First-principles data

| formula | symmetry | system | theory | relative volume change [%] |
|---|---|---|---|---|
| MoWS2Te2 | P3m1 | under an applied pressure of 2 GPa | rev-vdW-DF2 | -3.962 |
| HgPbSeTe | P4/mmm | under an applied pressure of 6 GPa | PBEsol | -9.000 |
| Nb2TaNa3O9 | P-3m1 | under an applied pressure of 5 GPa | PBE | -2.514 |
| Nb3Ti3C4 | P-3m1 | under an applied pressure of 5 GPa | r2SCAN | -2.560 |
| BiLi3S3 | R3c | under an applied pressure of 15 GPa | PBEsol | -24.43 |
| Hg4Sn2S5Te | P3m1 | at 0.5 GPa | r2SCAN | -0.738 |
| Pb2ZrTiO6 | P4/mmm | at 10 GPa | PBE | -5.284 |
| GeSb2Se4 | I-4m2 | under an applied pressure of 1.5 GPa | PBEsol | -2.433 |